DFT results

1. one Zn atom on free-standing pristine monolayer 1T-TiS2, at the transition state for passing through: r2SCAN+rVV10 distance from the sheet's mid-plane 0.00 Å, Bader charge of Zn 0.74 e, shortest Zn-S distance 2.21 Å, shortest Zn-Ti distance 2.48 Å, deformation energy of the sheet 3.51 eV
2. wurtzite-type GaN with calcium substituted on 16.7% and titanium on 16.7% of the cation sites, (0001) epitaxial film, 0% biaxial strain, alloy modeled by one Ga32Ca8Ti8N48 SQS: DFT (PBEsol) (remark: the same calculation in r2SCAN+rVV10 missed its lab check) optical permittivity perpendicular to c 6.60, optical permittivity along c 6.78
3. transition state of the gas-phase reaction MoOF4 + Si(OH)(CH3)(OSiH3)2 → MoO(OSi(CH3)(OSiH3)2)F3 + HF, singlet path; second reactant: a molecular model of a silanol beside a methyl; surface modeled: a low-k organosilicate: ωB97X-V magnitude of the imaginary frequency 697 cm-1, total Hirshfeld charge on the first reactant's atoms -0.04 e
4. perovskite LaAlO3, (001) film at +2% biaxial strain, space group Imma, pseudocubic axes a ≤ b: PBEsol on r2SCAN+rVV10 geometries (remark: this method missed its lab check) optical permittivity along a 4.84, optical permittivity along b 4.84, optical permittivity along c 4.72
5. h-BN-like Al0.75Sc0.25N with 8.33% In substitution on the cation sublattice, layers constrained to be planar, stress-free, Al32Sc12In4N48 SQS supercell, one configuration: r2SCAN+rVV10 effective coordination number of Al 4.5, mean bond length of Al 1.972 Å, effective coordination number of In 4.8, mean bond length of In 2.157 Å, effective coordination number of Sc 4.8, mean bond length of Sc 2.112 Å
6. Σ37 (43-70)[0001] symmetric tilt grain boundary in hcp Ru: DFT (PBEsol) (remark: not checked against measurements; the work of separation may be too high; may not be converged; may depend on the cell's size) work of separation 6.44 J/m²
7. TiN(001)/monoclinic HfO2(010)/TiN(001) capacitor, O vacancy (4.2 Å into the monoclinic HfO2(010) from the electrode's outer plane; nearest its centre are O at 2.0 Å, Hf at 2.2 Å and O at 2.2 Å) in a stack: PBEsol on r2SCAN geometries (remark: atoms' shifts narrowly missed their lab check; one small model of the interface; the stack has a lower, rebuilt form; atoms move off their sites) initial-state O 1s binding-energy shift caused by the defect (one atom 2.8 Å from the defect's centre, the lower in value of 2 sorts there) -0.13 eV, initial-state O 1s binding-energy shift caused by the defect (one atom 2.8 Å from the defect's centre, the higher in value of 2 sorts there) 0.12 eV, initial-state Hf 4f binding-energy shift caused by the defect (one atom 3.2 Å from the defect's centre) 0.21 eV, initial-state O 1s binding-energy shift caused by the defect (one atom 3.2 Å from the defect's centre) 0.19 eV, initial-state Hf 4f binding-energy shift caused by the defect (one atom 3.3 Å from the defect's centre) 0.06 eV, initial-state O 1s binding-energy shift caused by the defect (one atom 3.3 Å from the defect's centre) 0.05 eV
8. Al(CH3CH(CH2)CH3)2F* on CoAl(110) with mixed Al/Co termination: optB88-vdW//rev-vdW-DF2 (remark: the same calculation in rev-vdW-DF2 missed its lab check on binding energies; some starts fell apart, so it may be short-lived) harmonic free energy of adsorption at 10 Pa (200 °C) -0.63 eV, harmonic free energy of adsorption at 10 Pa (300 °C) -0.31 eV, harmonic free energy of adsorption at 10 Pa (400 °C) 0.00 eV
9. gaseous GeS2, name: germanium disulfide: binary-encounter-Bethe (BEB) theory on Hartree-Fock orbitals with an ωB97M-V threshold peak total electron-impact ionization cross section 10.4 Å²
10. (2×1)-reconstructed Si(001) slab with the remaining surface sites capped by Cl atoms, reaction GeH3Cl(g) → GeH3* + Cl* (dissociative adsorption) at the two atoms of one dimer (bare Si and bare Si), lateral cell size 2.36 nm²: transition-state theory on HSE06-D3(BJ)//r2SCAN+rVV10 (remark: r2SCAN+rVV10 missed its lab check on barriers) log10 of the rate constant of crossing the barrier in s⁻¹ (from the adsorbed state, 400 °C) 11.7, log10 of the rate constant of crossing the barrier in s⁻¹ (from the adsorbed state, 600 °C) 11.9, log10 of the rate constant of crossing the barrier in s⁻¹ (from the adsorbed state, 800 °C) 12.0, log10 of the rate constant of crossing the barrier in s⁻¹ (from the adsorbed state, 1000 °C) 12.1
11. β-Si3N4(0001) with 6.0 NH2 and 6.0 NH per nm², band of the N-H stretch of weakly hydrogen-bonded NH bonded to two Si (one mode per cell) at the reacting site before the step N-HfCl3* + NH3 → N-HfCl2(NH2)* + HCl (earlier: HfCl4 binds at N-H and loses Cl as HCl), 1.5 nm² cell: DFT (PBEsol) (remark: not checked against measurements; rough, from few k-points) infrared intensity (per cell, summed over both in-plane directions) 350 km/mol
12. a-InGaZnO4 cooled at a rate of 3 × 10¹² K/s, O atom (neighbours Ga at 1.84 Å (which has 4 O), Ga at 1.85 Å (4 O), In at 2.15 Å (6 O)), defect-free, melt-quenched sample 2, broadened by 1 eV, energy scale aligned to the experimental peak of ZnO: r2SCAN with a full core hole (remark: not checked against measurements; a learned potential made the glass) peak cross-section of the O K-edge absorption (1st of 3 peaks) 0.90 Mb, peak cross-section of the O K-edge absorption (2nd of 3 peaks) 0.83 Mb, peak cross-section of the O K-edge absorption (3rd of 3 peaks) 0.99 Mb
13. isolated neutral He–Tl diatomic system, lowest electronic state found, classical scattering, repulsive part of the potential, vs. center-of-mass energy: scalar-relativistic LDA (remark: not checked against measurements) momentum-transfer cross section (at 100 eV) 1.90 Å², momentum-transfer cross section (at 300 eV) 0.980 Å², momentum-transfer cross section (at 1000 eV) 0.422 Å², momentum-transfer cross section (at 3000 eV) 0.168 Å²
14. single Cu adatom at a close-packed step of Ag(100): transition-state theory on PBEsol with r2SCAN+rVV10's prefactor (remark: the same calculation in r2SCAN+rVV10 missed its lab check on barriers) rate per path of hopping on the terrace (25 °C) 5.6 s⁻¹, rate per path of hopping on the terrace (100 °C) 1300 s⁻¹, rate per path of hopping on the terrace (250 °C) 670000 s⁻¹, rate per path of hopping on the terrace (400 °C) 2.1e+07 s⁻¹
15. quartz (SiO2) (P3_221), B_Si-Cu_i pair, lowest-energy configuration for each charge state: r2SCAN meta-GGA (remark: not checked against measurements) relaxation volume (charge +1, Fermi level at the valence band top) -8.4 Å³, relaxation volume (charge +1, Fermi level at the conduction band bottom) 6.5 Å³
16. ClCN⁻(g) → CN(g) + Cl⁻(g), parent molecule: cyanogen chloride: ωB97M-V//ωB97X-D3(BJ) (remark: not checked against measurements) dissociation energy at 0 K 2.00 eV